r2SCAN+rVV10 predicts that a gain peak (mostly the antisymmetric Si-O stretch of O bonded to two Si) in the infrared difference spectrum (after less before, reacting groups only, field normal to the surface, 20 cm-1 line width) of the step O-H* + SiMe3(OEt) → O-SiMe3* + EtOH on amorphous SiO$_2$ surface model (OH coverage = 4.1 nm⁻²) (A$_{cell}$ = 1.5 nm²) (remark: not checked against measurements; one small patch, and a learned potential made the glass; the product may have lower forms) has an IR intensity gain per cell, expressed as a single line of equal peak height of 150 km/mol.